DFT results

[HSE06 ΔSCF on r2SCAN+rVV10 geometries] amorphous InGaZnO4 with 6.9 OH per nm², surface Ga atom (bonded to 3 O, and to N of the adsorbate; 1.2 Å below the adsorbate-free surface's top heavy atom) beside the adsorbed product of the step O-Ti(NMe2)3* + H2O → O-Ti(NMe2)2(OH)* + HNMe2 (earlier: Ti(NMe2)4 binds at O-H and loses NMe2 as HNMe2), coverage 0.86 per nm² (remark: its lab check passed, but had no case like this; one small patch, and a learned potential made the glass; the surface is metastable, as it has a lower form; its calibration, in a metal, may not carry over; the product may have lower forms): binding energy Eb of the gallium 2p3/2 level with respect to the vacuum level of the surface without adsorbates (calibrated to one measured line) = 1122.12 eV
[DFT (r2SCAN)] m-HfO2, interstitial Ni (Ni_i), total magnetic moment 1 μB for q = +1 and 0 μB for q = 0 (remark: this method missed its lab check): (+1/0) donor level above the valence band = 3.33 eV, (+1/0) donor level below the conduction band = 1.25 eV
[DD-PBE0 on HSE06 geometries] C (Fd-3m), N on C's site next to S on C's site, charge 0, spin 1/2, about Cs symmetry, nucleus: N with 3 C at 1.44 to 1.45 Å, part of the defect, 2.13 Å from the atom with the most spin (remark: this charge is never the stable one): a_iso(¹⁴N) = 0.37 MHz, axial part b of the ¹⁴N hyperfine interaction (A∥ = a_iso + 2b) = 0.60 MHz, quadrupolar coupling constant CQ for nitrogen-14 = -8.45 MHz, N↑ − N↓ in the atom's Voronoi cell = 0.016 electrons
[DFT (r2SCAN)] Sb at an Ru site in a-Ru70Ta30, site-averaged (remark: this method missed its lab check; a learned potential made the glass; only 2 sites gave a value; sites were chosen for an easy hop of the host's atom): activation energy of the vacancy hop relative to that of Ru itself (difference in barriers minus vacancy binding) = -0.93 eV
[r2SCAN molecular dynamics] bare buckled-dimer Ge(100)-p(2×2) + F (9.4 nm⁻²), recoil ejection of GeF from the surface, collective outward surface-normal recoil of 5.927 eV on GeF, 2 Ge-Ge and 2 Ge-F substrate bonds, Ge 1.73 Å below the highest atom, 1.28 nm² cell, 0 K, one trajectory: largest substrate-atom displacement u_max at the instant the emitted GeF gets clear = 0.91 Å
[DFT (r2SCAN)] an interstitial N2 molecule in amorphous Ga-Zn oxide (Ga:Zn = 1:1), at a site beside a void where it rests at charge 0 as an N2 molecule, with N bonded to Zn at 2.33 Å, and N bonded to no metal, Fermi level at the conduction band minimum, against N2 gas (remark: a learned potential made the glass; not checked against measurements; without dispersion; one site in one model): ΔEf (charge 0) = 0.77 eV
[HSE06 on r2SCAN+rVV10 geometries] t-phase ZrO2 (P42/nmc) with 12.5% Sc (cation-site basis) and 3.12% compensating O vacancies (O-site basis), epitaxially strained to the (001) plane of the polar phase at +2% biaxial strain, in its own lowest-energy orientation, single Zr28Sc4O62 SQS (remark: not checked against measurements; the tetragonal cell is distorted, and is tetragonal only on average): theoretical bandgap (counting any defect levels) = 5.4 eV
[r2SCAN+rVV10//rev-vdW-DF2] elementary step cyclo[C(CH2CH3)(O)CHCHCHCH]* → cyclo[C(CH2CH3)(O)CHCCHCH]* + H* on the Ir(100) surface (remark: the same calculation in rev-vdW-DF2 missed its lab check): activation barrier relative to the adsorbed reactant = 0.88 eV
[hybrid DFT (HSE06)] cubic Y2O3 (Ia-3), N–Hf defect pair (N_O–Hf_Y), charge -1, spin 1/2, on the Y site with 6 O at a mean 2.28 Å, about C1 symmetry, nucleus: Y with 6 O at 2.24 to 2.38 Å, 3.81 Å from the atom with the most spin (remark: hardly checked against measurements for such a metal; the orbital term is left out, and may be large; the isotropic part lacks core polarization): isotropic hyperfine constant a of yttrium-89 = -21.3 MHz, ⁸⁹Y dipolar hyperfine coupling constant T (A∥ = A_iso + 2T) = -2.59 MHz
[r2SCAN on r2SCAN+rVV10 geometries] (0001)-oriented α-Al2O3 with its surface hydroxylated to 15.3 bridging OH per nm², surface O atom (bonded to 2 Al, and to V of the adsorbate; accepting an H bond from O; level with the adsorbate-free surface's top heavy atom) beside the adsorbed product of the step O-H* + VOCl3 → O-VOCl2* + HCl, at a coverage of 0.73/nm² (remark: the product may have lower forms): initial-state Bader charge of O (no core hole) = -1.29 e, q_Bader(O) with the core hole (hole charge included) = -0.82 e
[rev-vdW-DF2] Cr(C5H5)(CO)3H crystal, crystal of discrete molecules packed in P21/c, 4 f.u. in the primitive cell (remark: this method missed its lab check on differences between like compounds; melting and decomposition are ignored; this method overstates metal-organics' vapor pressures, on average over tenfold; this functional's sublimation energies depend on the pseudopotentials): decimal logarithm of the saturated vapour pressure in Pa at 0 °C = 0.0, decimal logarithm of the saturated vapour pressure in Pa at 25 °C = 1.3, decimal logarithm of the saturated vapour pressure in Pa at 50 °C = 2.4, decimal logarithm of the saturated vapour pressure in Pa at 100 °C = 4.1, T_subl at p_sat = 1 Torr = 317 K
[r2SCAN+rVV10] (Y, P):HfO2, antipolar orthorhombic Pbca, Y/(all cations) = 9.38%, P/(all cations) = 9.38%, no applied stress, one SQS realization with cell contents Hf26Y3P3O64: cell volume divided by the number of cation sites = 33.76 Å3
[HSE06 on r2SCAN geometries] amorphous In-Ga oxide (In:Ga = 1:5), O atom (bonded to 1 In and 2 Ga at 1.84 to 2.08 Å), defect-free, quenched sample 3 (remark: such values missed their lab check; a learned potential made the glass): ¹⁷O quadrupole coupling constant (C_Q) = 4.63 MHz
[r2SCAN on HSE06 geometries] wurtzite AlN (P63mc), Ge–Be defect pair (Ge_Al–Be_Al), charge -1, spin 1/2, about Cs symmetry, nucleus: N with 3 Al at 1.86 to 1.89 Å and 1 Ge at 2.00 Å, 2.0 Å from the atom with the most spin, mean of 2 alike (remark: this charge is never the stable one): quadrupolar coupling constant CQ for nitrogen-14 = 1.42 MHz, N↑ − N↓ in the atom's Voronoi cell = 0.145 electrons
[hybrid DFT (HSE06)] zinc-blende ZnSe (F-43m), P on Se's site, in its lowest form at each charge (remark: not checked against measurements): lowest eigenvalue of the elastic dipole tensor in charge state 0 (positive for lattice expansion) = -4.0 eV, median of the three elastic dipole tensor eigenvalues for the defect with charge 0 (positive when the crystal tends to expand) = -0.1 eV, maximum eigenvalue of the elastic dipole tensor Pij for q = 0 (positive = expansive) = -0.1 eV
[DFT (r2SCAN)] CoSi2 (Fm-3m), (111) cleavage through a layer of substitutional Ge on Si sites, fluorite prototype, 2.05 Ge/nm² or 1 per 4 primitive cells in the plane, uncharged cell, cleavage between planes with d = 1.53 Å, Si outermost on both fracture surfaces: rigid decohesion energy at an opening of 0.25 Å = 0.393 J/m2, rigid decohesion energy at an opening of 0.41 Å = 0.836 J/m2, rigid decohesion energy at an opening of 0.45 Å = 0.950 J/m2, rigid decohesion energy at an opening of 0.65 Å = 1.492 J/m2, rigid decohesion energy at an opening of 0.9 Å = 2.063 J/m2, rigid decohesion energy at an opening of 1.4 Å = 2.755 J/m2
[HSE06 on r2SCAN geometries] amorphous InZnO_x (In/Zn = 2/1), O atom (bonded to 3 In and 1 Zn at 2.04 to 2.24 Å), no defects, quench #8 (remark: such values missed their lab check; a learned potential made the glass): ¹⁷O quadrupole coupling constant (C_Q) = 1.46 MHz
[hybrid DFT (HSE06)] alpha-GaN, vacancy–Zn defect pair (v_Ga–Zn_Ga), charge -1, spin 3/2, about C1 symmetry, nucleus: Ga with 4 N at 1.93 to 1.95 Å, 3.86 Å from the atom with the most spin (remark: the isotropic part lacks core polarization): ⁶⁹Ga isotropic hyperfine coupling = -33.1 MHz, anisotropic part (A∥ − a_iso)/2 of the ⁶⁹Ga hyperfine interaction = -0.41 MHz
[r2SCAN+rVV10] hexafluoroacetylacetone (enol) adsorbed on fluorinated bixbyite In2O3(111), with 3.4 bridging F per nm², coverage 0.56 per nm², reacted: split into C5HO2F6 (on In) and H (on O), 1 O-H bond opened (remark: not checked against measurements; other products may be lower): reactive adsorption energy E_ads vs. gas-phase adsorbate (more negative = stronger binding) = -2.02 eV
[rev-vdW-DF2] CH3OH* → CH2OH* + H* on acac-precovered Rh(211) (1.7 acac/nm²), 1.78 nm² cell, acac: acetylacetonate (remark: the barrier may be too high, as the path starts above the reactants' lowest state): transition-state C–H bond length for the bond being broken = 1.49 Å, magnitude of the imaginary frequency at the transition state in the rigid-slab approximation = 798 1/cm, net adsorbate charge at the transition state from Bader analysis = 0.06 e, zero-point energy contribution to the forward activation barrier = -0.17 eV
[ωB97X-D3(BJ)] gaseous ScH(NMe2)2⁺, doublet, cation of: bis(dimethylamido)hydridoscandium: distance from central Sc to ligand H = 1.806 Å, min. Sc-N distance (centre to ligand) = 1.899 Å, center-to-ligand d_max(Sc–N) = 2.235 Å, smallest ∠(H–Sc–N) = 113 °, ∠(H–Sc–N)_max = 123 °, N–Sc–N valence angle = 124 °
[r2SCAN+rVV10 with HSE06 band edges] In4AsP3 (P-43m), interstitial Ag, an ordered alloy (remark: a lower state may be missing): highest thermodynamically stable charge state = 1 e, minimum stable charge state = 0.00 e
[RPBE//rev-vdW-DF2] reaction Mo(N(CH3)2)4(g) + 5 NH3(g) → MoN(s) + 8 HCN(g) + 31/2 H2(g) (remark: this method missed its lab check, putting depositions too far uphill): ΔE_elec of reaction = 15.03 eV, reaction Gibbs energy at 200 °C with all gaseous species at partial pressures of 1 bar = 0.38 eV, reaction Gibbs energy at 300 °C with all gaseous species at partial pressures of 1 bar = -1.92 eV, reaction Gibbs energy at 400 °C with all gaseous species at partial pressures of 1 bar = -4.26 eV
[r2SCAN with HSE06 band edges] luzonite-type Ga3AlAs4, interstitial Mo (Mo_i), alloy with ordered site occupancies (remark: a lower state may be missing; less sure for a partly filled d or f shell): (+2/+1) double donor level above the valence band = 0.36 eV, (+2/+1) double donor level below the conduction band = 1.31 eV, (+1/0) donor level above the valence band = 0.82 eV, (+1/0) donor level below the conduction band = 0.85 eV